Within r²SCAN on r²SCAN+rVV10 geometries, 2H-MoTe2 (P63/mmc) with Sb on 2.08% of the Te sites (5.4×10²⁰ cm⁻³) (bulk layered crystal, periodic array of neutral dopants, at the undoped r2SCAN+rVV10 lattice, no spin-orbit coupling) (remark: not checked against measurements; the sampled k-points may miss some valleys) is found to have an E$_{VBM}$ − E$_F$ of the pure host at equal hole concentration with a homogeneous compensating background charge of 0.138 eV.
8-formula-unit perovskite BaTiO$_3$ supercell with 1 K for Ba and 1 Nb for Ti (single SQS supercell, relaxed to zero stress, Cm symmetry, pseudocubic lattice with a ≤ b ≤ c, monodomain at 0 K, strain clamped) was studied in DFT (PBEsol) (remark: the same calculation in r2SCAN+rVV10 missed its lab check; the cell is polar, so this may be a frozen ferroelectric's response), where its smallest principal static dielectric constant ε$_s$,min equals 43.4, its second-largest eigenvalue of the total (electronic + ionic) dielectric tensor equals 70.2 and its highest principal value of the static permittivity tensor equals 78.4.
Within r²SCAN+rVV10, the reaction CH3(g) + H* → CH4(g) (abstraction by a radical) at a surface N atom on H-covered AlN(000$\bar{1}$) surface (H atop 3 of 4 outermost atoms, 1.00 nm² lateral cell) is found to have a TS bond length of the new C-H bond of 1.31 Å, a TS bond length of the scissile N-H bond of 1.29 Å and a lower limit of the transition-state imaginary vibrational frequency of 1446 cm^-1.
Within HSE06 hybrid DFT, an Se atom taking the place of an N dangling-bond atom backed by two Al and one Ga, near the interface of Si$_3$N$_4$ deposited on polar-face Al$_{0.25}$Ga$_{0.75}$N (N-face Al$_{0.25}$Ga$_{0.75}$N(000$\bar{1}$)/Si$_3$N$_4$, interface no. 2, 1.0 Å on the Al$_{0.25}$Ga$_{0.75}$N side) (remark: one site in one model; shallow levels aren't counted; the carrier is trapped on other atoms nearby; its depth differs with its charge) is found to have a thermodynamically stable charge state for E$_F$ at the Al$_{0.25}$Ga$_{0.75}$N valence band maximum of 2 e and a stable charge state at the CBM of Al$_{0.25}$Ga$_{0.75}$N of 0.00 e.
The S$_{\mathrm{N}}$-Zn$_{\mathrm{Ga}}$ complex in GaN (charge 0, atom: Zn with 3 N at 1.97 Å and 1 S at 2.27 Å, part of the defect) was studied in r2SCAN meta-GGA, where its ground-state partial charge on zinc from Bader analysis equals 1.05 e.
Ga2O3 (space group C2/m) (β-gallia-type structure, axes b < c < a, β = 104°, in compression along [001], other stresses relaxed) was studied in r2SCAN meta-GGA (remark: past the first instability in r2SCAN), where its (V − V$_0$)/V$_0$ at 24% strain in compression equals -13.9 %, its (V − V$_0$)/V$_0$ at 24.2% strain in compression equals -14.1 %, its (V − V$_0$)/V$_0$ at 24.5% strain in compression equals -13.6 %, its (V − V$_0$)/V$_0$ at 25% strain in compression equals -13.2 %, its (V − V$_0$)/V$_0$ at 25.5% strain in compression equals -12.2 % and its (V − V$_0$)/V$_0$ at 26% strain in compression equals -10.4 %.
The Zn$_{\mathrm{i}}$ defect in cubic CoSi$_2$ (space group Fm$\bar{3}$m) was studied in optB86b-vdW on r²SCAN geometries (remark: not checked against measurements; it pushes an atom of Co off its site), where its dissolution energy of Zn, referenced to bulk Zn equals 1.63 eV.
Within HSE06 on r²SCAN geometries, an O atom (neighbours Zn at 1.87 Å (which has 4 O), Zn at 1.93 Å (4 O), Zn at 1.93 Å (4 O), In at 2.29 Å (4 O); 2.53 Å from the defect) at an O vacancy with one H 2.8 Å away (charge -1; as H on metal; the missing O was bonded to 1 In, 1 Ga and 2 Zn; the metals nearest to the vacant site are Ga at 1.5 Å, In at 1.8 Å, Zn at 2.7 Å, Zn at 2.9 Å and Zn at 3.0 Å) in a-In–Ga–Zn–O with cation ratio In:Ga:Zn = 3:1:2 (remark: such values missed their lab check; a learned potential made the glass; it may ionize in a larger cell; metals trap two of the electrons, and in HSE06 such forms are almost never as stable as charge +1) is found to have a ¹⁷O NMR quadrupolar coupling parameter C_Q of 1.79 MHz and an EFG asymmetry parameter η of 0.45.
Within r²SCAN-D4//ωB97X-D3(BJ), the product complex of the gas-phase silylation Pt(CH3)2(cod) + Si2Cl6 → Pt(SiCl3)(CH3)(cod) + SiCl3CH3 (singlet; cod: 1,5-cyclooctadiene) (remark: not checked against measurements) is found to have a H(298 K) − ΣH(free reactants, 298 K) of -167.6 kJ mol⁻¹.
A recoiling In atom in InP (space group F-43m) (bonded to 4 P, 144-atom cell at 0 K, kicked about 3° off [111], 3° from pointing at a bonded neighbour, on a line that passes 0.1 Å from the P atom 2.5 Å ahead, one trajectory after a recoil of 11.9 eV) was studied in PBEsol on r²SCAN geometries (remark: not checked against measurements), where its total formation energy of the relaxed residual defects equals 6.54 eV.
A Ga atom (with a share of the trapped electrons; neighbours O at 1.85, 1.85 and 2.19 Å; nearest metal Zn at 2.39 Å; 2.82 Å from the defect) at interstitial H (charge -1; as a hydroxyl; nearest metals Ga at 2.5 Å, Zn at 2.5 Å, Ga at 2.5 Å, Ga at 2.7 Å and Ga at 2.8 Å) in non-crystalline Ga-Zn oxide of metal composition Ga:Zn = 2:1 was studied in r2SCAN meta-GGA (remark: such values missed their lab check; a learned potential made the glass; metals trap two of the electrons), where its ⁷¹Ga NMR quadrupolar coupling parameter C_Q equals 43.1 MHz and its EFG asymmetry parameter η equals 0.55.
An O atom (bonded to 1 In and 3 Ga at 1.93 to 2.25 Å) in non-crystalline In-Ga oxide of metal composition In:Ga = 1:1 (defect-free quenched configuration #6) was studied in r2SCAN meta-GGA (remark: such values missed their lab check; a learned potential made the glass), where its ¹⁷O NMR quadrupolar coupling parameter C_Q equals -2.99 MHz and its EFG asymmetry parameter η equals 0.13.
Within r²SCAN ΔSCF on r²SCAN+rVV10 geometries, an N atom (in C6H7N; bonded to 2 H and C, and to Zn of the surface; donating an H bond to S) of reacted aniline (bonded to the surface, from which H2S came loose) on zinc-blende ZnS(110), with one H2S for each top Zn, a third of them split into SH and H (coverage 0.82 per nm²) (remark: not checked against measurements; the surface is metastable, as it has a lower form; other products may be lower) is found to have a N 1s XPS chemical shift vs. N bonded to 2 H and C in gas-phase aniline (C6H5NH2) of -0.54 eV, an initial-state part of the N 1s shift (relative to N bonded to 2 H and C in gaseous aniline) of 1.33 eV and a final-state (screening) part of the N 1s shift (relative to N bonded to 2 H and C in gaseous aniline) of -1.87 eV.
The Os$_{\mathrm{Zr}}$ defect in monoclinic ZrO$_2$ (space group P2$_1$/c) (charge -3, spin 1/2, about C1 symmetry, nucleus: Os with 4 O at 1.97 to 2.09 Å and 1 Zr at 2.64 Å, part of the defect and with the most spin) was studied in r²SCAN on HSE06 geometries (remark: this charge is never the stable one), where its Voronoi spin population of the atom equals 0.878 electrons.
Within r2SCAN meta-GGA, Ga on Mg's site next to interstitial H in MgO (space group Fm-3m) (charge 0, atom: O with 1 Ga at 1.93 Å and 5 Mg at 2.14 to 2.20 Å, 1.9 Å from the defect) is found to have a ground-state partial charge on oxygen from Bader analysis of -1.57 e and a defect-induced change in the Bader charge on oxygen of 0.10 e.
The N$_{\mathrm{O}}$-Sc$_{\mathrm{Hf}}$ complex in polar orthorhombic HfO$_2$ (space group Pca2$_1$) (energetically preferred configuration in each charge state) was studied in HSE06 hybrid DFT (remark: not checked against measurements), where its formation energy change ΔE$_{form}$ at the VBM for defect charge +2 and a -1.5% hydrostatic change in cell volume equals 71 meV, its formation energy change ΔE$_{form}$ at the VBM for defect charge +2 and a +1.5% hydrostatic change in cell volume equals -84 meV, its change in defect formation energy at -2% biaxial strain in the (001) plane for charge state +2, with the Fermi level at the VBM equals 158 meV, its change in defect formation energy at +2% biaxial strain in the (001) plane for charge state +2, with the Fermi level at the VBM equals -195 meV, its ΔE^f (q = +2, E$_F$ = E$_v$, σ ∥ [100], ε = -1%) equals 2 meV and its ΔE^f (q = +2, E$_F$ = E$_v$, σ ∥ [100], ε = +1%) equals -6 meV.
Within r2SCAN meta-GGA, the B$_{\mathrm{i}}$ defect in quartz (SiO$_2$) (space group P3$_2$21) (total spin moment of 1 μB in the +2 charge state and 0 μB in the +1 charge state, with a metastable structure in the +1 charge state) (remark: one charge is never the lowest (negative U); one vibration describes it poorly; such values missed their lab check) is found to have a Huang-Rhys parameter for charge state +2, from the relaxed geometry of charge state +1 of 69, a ħω_eff, charge state q = +2, along the +2/+1 configuration coordinate of 40 meV, a Huang-Rhys parameter for charge state +1, from the relaxed geometry of charge state +2 of 68, a ħω_eff, charge state q = +1, along the +2/+1 configuration coordinate of 31 meV and an emission FWHM at 0 K for electron capture in charge state +2 of 0.54 eV.
Within PBE0-D3(BJ) on r²SCAN+rVV10 geometries, the reaction Si-O + CH3OH → Si-OCH3 + H-O of one molecule with one Si-O bond in amorphous Zn2SiO4 (at one 1.66 Å bond picked as typical, with the attacked Si bonded to 4 O, and the leaving O to 2 Si and 1 Zn at angles of 120° and 121° to the bond) (remark: a learned potential made the glass) is found to have a calculated band gap at Γ of the host cell before the molecule is added of 4.84 eV, a calculated band gap E$_g$ of the simulation cell (Γ point, pre-reactive complex) of 4.74 eV and a calculated Γ-point band gap of the product supercell of 4.82 eV.
The Ni$_{\mathrm{i}}$ defect in cubic ordered In$_{0.25}$Al$_{0.75}$P (space group P$\bar{4}$3m) (chemically ordered alloy) was studied in HSE06 hybrid DFT (remark: a lower state may be missing; this method missed its lab check), where its minimum stable charge state equals 0.00 e.
Within r²SCAN+rVV10, the reaction GeH3CH3(g) → GeH2CH3* + H* (dissociative adsorption) at the two atoms of one dimer (bare Ge and bare Ge) on clean (001) surface of germanium with 2×1 periodicity (cell cross-section 2.56 nm² parallel to the surface) is found to have a length of the newly formed Ge-Ge bond in the product of 2.42 Å and a H-Ge internuclear distance across the new bond in the optimized product structure of 1.54 Å.
H$_2$O* → OH* + H* on acac-precovered Mo(110) (2.3 acac/nm²) (1.75 nm² cell, acac: acetylacetonate) was studied in RPBE//rev-vdW-DF2 (remark: the layer has a lower arrangement that the search missed; the barrier may be too high, as the path starts above the reactants' lowest state), where its forward barrier E$_a$,fwd, referenced to the adsorbed reactant equals 0.91 eV.
Within HSE06 hybrid DFT, the In$_{\mathrm{Zn}}$-Na$_{\mathrm{Zn}}$ complex in ZnO (energetically preferred configuration in each charge state) (remark: not checked against measurements) is found to have a lowest principal elastic dipole moment at charge 0 (positive sign: defect expands the lattice) of 8.9 eV, an intermediate eigenvalue of the elastic dipole tensor in charge state 0 (positive for lattice expansion) of 11.5 eV and a highest principal component of the elastic dipole tensor, P$_{max}$ (charge state 0, positive for expansion of the host) of 11.7 eV.
Within ωB97M-V on a saddle from the learned potential OrbMol-v2, the gas-phase formation of Ru(CH$_3$)$_3$Cl and Al(CH$_3$)$_2$Cl from Ru(CH$_3$)$_2$Cl$_2$ and Al(CH$_3$)$_3$ via ligand exchange (remark: not checked against measurements; DFT didn't confirm this saddle) is found to have an electronic energy of the singlet transition state relative to the separated reactants of -44.8 kJ mol⁻¹.
Within optB88-vdW//rev-vdW-DF2, the reaction Ti(N(CH3)2)2Cl2* → Ti(N(CH3)2)2Cl* + Cl* on Al-terminated γ-TiAl(110) precovered with 6.6 H per nm² (1.37 nm² cell) (remark: the same calculation in rev-vdW-DF2 missed its lab check on clean surfaces' barriers; counts from the reactant's rearranged layer) is found to have a transition-state energy relative to the gas-phase reactant of -2.18 eV and a ΔE$_{TS}$ relative to the clean surface (gas-phase reference for both) of -0.34 eV.